Calculated properties

* amorphous In-Ga oxide (In:Ga = 2:1), In atom (bonded to 4 O; to 5 O without the defect; 3.47 Å from the defect) at interstitial H (charge -1; as H on metal; nearest metals In at 1.8 Å, In at 2.0 Å, Ga at 2.7 Å, In at 3.5 Å and In at 3.6 Å): HSE06 on r²SCAN geometries (remark: such values missed their lab check, which had only other elements; a learned potential made the glass; usually not the lowest form at this charge; includes a lasting rearrangement of the glass) ¹¹⁵In C_Q -315 MHz
* amorphous phase of In-Ga-Zn-O with 10:1:1 cation stoichiometry, In atom (neighbours O at 2.05, 2.09, 2.11, 2.16 and 2.24 Å; nearest metal In at 3.13 Å; 3.68 Å from the defect) at an O vacancy (charge +2; the missing O was bonded to 3 In and 1 Ga; nearest metals Ga at 2.0 Å, In at 2.3 Å, In at 2.4 Å, In at 2.9 Å and In at 3.5 Å): HSE06 on r²SCAN geometries (remark: such values missed their lab check, which had only other elements; a learned potential made the glass; includes a lasting rearrangement of the glass) ¹¹⁵In C_Q 284 MHz, quadrupole asymmetry parameter η 0.65
* amorphous phase of In-Ga-Zn-O with 3:2:1 cation stoichiometry, In atom (bonded to 6 O; 3.21 Å from the defect) at interstitial H (charge +1; as a hydroxyl; nearest metals Ga at 2.4 Å, Zn at 2.7 Å, In at 2.7 Å, Ga at 2.8 Å and In at 3.2 Å): DFT-r2SCAN (remark: such values missed their lab check, which had only other elements; a learned potential made the glass) ¹¹⁵In C_Q 334 MHz, quadrupole asymmetry parameter η 0.08
* amorphous phase of In-Ga-Zn-O with 2:1:3 cation stoichiometry, In atom (bonded to 6 O at 2.12 to 2.38 Å), non-defective cell, melt-quench realization 6: DFT-r2SCAN (remark: such values missed their lab check, which had only other elements; a learned potential made the glass) ¹¹⁵In C_Q 177 MHz, quadrupole asymmetry parameter η 0.49
* amorphous In-Ga-Zn oxide (In:Ga:Zn = 2:3:1), In atom (bonded to 5 O; 3.27 Å from the defect) at an O vacancy holding two H (charge +2; as one H on metal and a hydroxyl; the missing O was bonded to 2 In and 1 Ga; nearest metals Ga at 1.8 Å, In at 2.1 Å, In at 2.5 Å, Ga at 2.9 Å and Zn at 3.1 Å): HSE06 on r²SCAN geometries (remark: such values missed their lab check, which had only other elements; a learned potential made the glass) ¹¹⁵In C_Q 299 MHz
* amorphous In-Zn mixed oxide with a molar In-to-Zn ratio of 2:1, In atom (bonded to 5 O at 2.08 to 2.24 Å), non-defective cell, melt-quench realization 4: DFT-r2SCAN (remark: such values missed their lab check, which had only other elements; a learned potential made the glass) ¹¹⁵In C_Q 323 MHz, quadrupole asymmetry parameter η 0.12
* amorphous In-Ga-Zn oxide (In:Ga:Zn = 4:1:1), In atom (bonded to 6 O at 2.13 to 2.46 Å), defect-free, quenched sample 6: HSE06 on r²SCAN geometries (remark: such values missed their lab check, which had only other elements; a learned potential made the glass) ¹¹⁵In C_Q 210 MHz
* amorphous In-Ga oxide (In:Ga = 1:2), In atom (bonded to 5 O; to 6 O without the defect; 3.08 Å from the defect) at an O vacancy holding one H (charge +1; as H on metal; the missing O was bonded to 3 Ga; nearest metals Ga at 1.9 Å, Ga at 1.9 Å, Ga at 2.6 Å, In at 3.2 Å and Ga at 3.3 Å): DFT-r2SCAN (remark: such values missed their lab check, which had only other elements; a learned potential made the glass) ¹¹⁵In C_Q -387 MHz, quadrupole asymmetry parameter η 0.62
* amorphous In-Zn mixed oxide with a molar In-to-Zn ratio of 5:1, In atom (bonded to 6 O at 2.12 to 2.25 Å), non-defective cell, melt-quench realization 4: HSE06 on r²SCAN geometries (remark: such values missed their lab check, which had only other elements; a learned potential made the glass) ¹¹⁵In C_Q 158 MHz
* amorphous In-Ga oxide (In:Ga = 3:1), In atom (bonded to 6 O; 3.59 Å from the defect) at an O vacancy holding one H (charge -1; as H on metal; the missing O was bonded to 3 In and 1 Ga; nearest metals In at 2.1 Å, In at 2.2 Å, Ga at 2.5 Å, In at 2.7 Å and In at 3.6 Å): LAK on r²SCAN geometries (remark: such values missed their lab check, which had only other elements; a learned potential made the glass; it may ionize in a larger cell; metals trap two of the electrons, and in HSE06 such forms are almost never as stable as charge +1) ¹¹⁵In C_Q 184 MHz
* glassy In2O3, In atom (bonded to 6 O; 3.13 Å from the defect) at interstitial H (charge -1; as H on metal; nearest metals In at 1.7 Å, In at 3.1 Å, In at 3.1 Å, In at 3.2 Å and In at 3.5 Å): HSE06 on r²SCAN geometries (remark: such values missed their lab check, which had only other elements; a learned potential made the glass; usually not the lowest form at this charge; includes a lasting rearrangement of the glass) ¹¹⁵In C_Q 220 MHz
* amorphous phase of In-Ga-Zn-O with 3:1:1 cation stoichiometry, In atom (bonded to 6 O; 3.37 Å from the defect) at interstitial H (charge -1; as H on metal; nearest metals Zn at 1.6 Å, In at 2.0 Å, In at 2.7 Å, Ga at 3.1 Å and In at 3.4 Å): HSE06 on r²SCAN geometries (remark: such values missed their lab check, which had only other elements; a learned potential made the glass; usually not the lowest form at this charge) ¹¹⁵In C_Q -196 MHz
* amorphous phase of In-Ga-Zn-O with 5:1:6 cation stoichiometry, In atom (bonded to 5 O; 3.51 Å from the defect) at interstitial H (charge -1; as a hydroxyl; nearest metals Zn at 2.5 Å, Zn at 2.6 Å, Ga at 2.7 Å, In at 2.7 Å and In at 2.8 Å): DFT-r2SCAN (remark: such values missed their lab check, which had only other elements; a learned potential made the glass; it may ionize in a larger cell; metals trap two of the electrons, and in HSE06 such forms are almost never as stable as charge +1; includes a lasting rearrangement of the glass) ¹¹⁵In C_Q 221 MHz, quadrupole asymmetry parameter η 0.45
* amorphous In-Zn mixed oxide with a molar In-to-Zn ratio of 1:1, In atom (bonded to 6 O; 3.76 Å from the defect) at an O vacancy with one H 4.6 Å away (charge -1; as H on metal; the missing O was bonded to 3 In and 1 Zn; the metals nearest to the vacant site are In at 1.7 Å, In at 2.3 Å, In at 2.5 Å, In at 2.5 Å and Zn at 3.5 Å): LAK on r²SCAN geometries (remark: such values missed their lab check, which had only other elements; a learned potential made the glass; it may ionize in a larger cell; metals trap two of the electrons, and in HSE06 such forms are almost never as stable as charge +1) ¹¹⁵In C_Q 234 MHz
* amorphous In-Zn oxide (In:Zn = 1:2), In atom (bonded to 5 O and 1 H; to 6 O without the defect; 2.08 Å from the defect) at an O vacancy holding one H (charge +1; as H on metal; the missing O was bonded to 2 In and 2 Zn; nearest metals Zn at 2.0 Å, In at 2.1 Å, Zn at 2.1 Å, In at 2.5 Å and Zn at 2.9 Å): LAK on r²SCAN geometries (remark: such values missed their lab check, which had only other elements; a learned potential made the glass) ¹¹⁵In C_Q 145 MHz
* amorphous In-Ga oxide (In:Ga = 1:5), In atom (bonded to 5 O; 3.52 Å from the defect) at an O vacancy with one H 4.1 Å away (charge +1; as H on metal; the missing O was bonded to 3 Ga; the metals nearest to the vacant site are Ga at 2.2 Å, Ga at 2.6 Å, Ga at 2.9 Å, Ga at 3.1 Å and Ga at 3.1 Å): HSE06 on r²SCAN geometries (remark: such values missed their lab check, which had only other elements; a learned potential made the glass) ¹¹⁵In C_Q 94 MHz